Calculated properties

r2SCAN predicts that V₂SiO₅ (P1̄, No. 2) (remark: the crystal is unstable) has an energy liberated by reaction with solid H2O of 0.30 eV per molecule. r2SCAN+U predicts that MgVO3 (Cmcm) has an energy liberated by reaction with solid H2O of 0.30 eV per molecule. r2SCAN gives orthorhombic perovskite lanthanum gallate an energy liberated by reaction with solid H2O of 0.20 eV per molecule and a first-step mass uptake from ice of 14.0 %. r2SCAN predicts that SiO2 (I-42d) has an energy liberated by reaction with solid H2O of 0.00 eV per molecule and a first-step mass uptake from ice of 0.00 %. r2SCAN gives lanthanum aluminate (Imma, No. 74) an energy liberated by reaction with solid H2O of 0.12 eV per molecule and a first-step mass uptake from ice of 16.8 %. r2SCAN+U gives calcium chromite (Fd3̄m, No. 227) (remark: the crystal is unstable) an energy liberated by reaction with solid H2O of 0.35 eV per molecule. r2SCAN predicts that BeAl₂TiO₆ (Pnma, No. 62) has an energy liberated by reaction with solid H2O of 0.12 eV per molecule and a first-step mass uptake from ice of 8.7 %. r2SCAN+U gives BeAlCrO₄ (Pnma, No. 62) an energy liberated by reaction with solid H2O of 0.10 eV per molecule.